Simulation summary

SiS2 (space group P63/mmc); r2SCAN+D4; total-energy difference E − E_P6322 285.8 meV atom⁻¹